Calculated properties

[r2SCAN+rVV10] a 5-atom Pd cluster on bare AlN(10-10), lowest form found, unreacted with the surface (remark: this method missed its lab check; a larger cell may hold a lower, longer shape): average adatom–adatom binding energy per atom of the cluster, isolated-adatom reference (positive = attractive) = 0.52 eV, single-atom removal energy, referenced to an isolated adatom on the surface = 0.96 eV, average energy per atom needed to remove all atoms of the cluster from the surface to vacuum as free atoms = 3.57 eV, dissociation energy into adsorbed 3-atom and 2-atom clusters = 1.29 eV
[HSE06 on r2SCAN geometries] amorphous InGaZnO4 cooled from the melt at 3 K/ps, O atom (bonded to 3 In and 1 Ga; 2.53 Å from the defect) at an O vacancy holding one H (charge -1; as H on metal; the missing O was bonded to 2 In and 1 Zn; nearest metals In at 1.8 Å, In at 1.8 Å, Zn at 2.0 Å, Ga at 3.0 Å and Ga at 3.4 Å) (remark: such values missed their lab check; a learned potential made the glass; metals trap two of the electrons, and in HSE06 such forms are almost never as stable as charge +1): ¹⁷O quadrupolar coupling constant C_Q = -3.19 MHz